First-principles data

With r2SCAN+U, we obtain for ZnCoF₆ (R3̄) a max. phonon frequency of 690 cm⁻¹, a maximum ωLO(Γ) of 681 cm⁻¹, a DOS-weighted average phonon frequency ωav of 317 cm⁻¹, a Debye temperature from the first moment of the phonon density of states of 608 K, a widest gap in the phonon density of states of 57 cm⁻¹ and a ZPE of 58.9 meV/atom. Calculations on zinc-blende cobalt monoxide with r2SCAN+U yield a max. phonon frequency of 563 cm⁻¹, a DOS-weighted average phonon frequency ωav of 324 cm⁻¹, a Debye temperature from the first moment of the phonon density of states of 622 K, a widest gap in the phonon density of states of 153 cm⁻¹, a ZPE of 60.3 meV/atom and a cV(298 K) of 0.528 J g⁻¹ K⁻¹. In experiments on CoO (rock salt, Fm-3m), the Debye temperature is 515.5 K (single crystal, 295 K, from elastic constants, ultrasonic pulse). Calculations on SrZn₂ (Imma) with DFT-r2SCAN yield a max. phonon frequency of 157 cm⁻¹, a DOS-weighted average phonon frequency ωav of 104 cm⁻¹, a Debye temperature from the first moment of the phonon density of states of 200 K, a widest gap in the phonon density of states of 0 cm⁻¹, a ZPE of 19.4 meV/atom and a cV(298 K) of 0.335 J g⁻¹ K⁻¹. With DFT-r2SCAN, we obtain for Pt₂Sc₂O₇ (Fd3̄m) a max. phonon frequency of 760 cm⁻¹, a DOS-weighted average phonon frequency ωav of 400 cm⁻¹, a Debye temperature from the first moment of the phonon density of states of 767 K, a widest gap in the phonon density of states of 47 cm⁻¹, a ZPE of 74.3 meV/atom and a cV(298 K) of 0.336 J g⁻¹ K⁻¹.